Calculated properties

PBEsol run on Ga6P2AsSb3 [#156], neutral Ga vacancy (V_{Ga}) (next to 3 As and 1 Sb), 36 atoms per supercell (remark: doubtful: the moment doesn't fit the electron count, so bands are partly filled on this k-mesh) finished: net μ_spin per cell = 0.687 μB, max. atomic spin moment ms = 0.056 μB
PBEsol+SOC run on B3 BeS, Ir dopant on a Be site (Ir_{Be}), 1/27 substitution finished: net μ_spin per cell = 2.931 μB, max. atomic spin moment ms = 1.428 μB, highest atom-resolved orbital moment mL in absolute value = 0.401 μB
N12 run on stannite SnCoCu2Se4, Bi dopant on a Sn site (Bi_{Sn}), 1/4 substitution (remark: doubtful: the moment doesn't fit the electron count, so bands are partly filled on this k-mesh) finished: net μ_spin per cell = 0.676 μB, max. atomic spin moment ms = 1.806 μB
r²SCAN+rVV10 run on chalcopyrite GaAgSe2, Pd dopant on an Ag site (Pd_{Ag}), 1/10 substitution finished: net μ_spin per cell = 1 μB, max. atomic spin moment ms = 0.528 μB